Computed values

the gas-phase electron-impact dissociative ionization SnF2Br + e⁻ → Br⁺ + SnF2 + 2e⁻ was studied in ωB97M-V//ωB97X-D3(BJ) (remark: not checked against measurements), where its thermodynamic energy threshold E_thr at 0 K equals 12.71 eV.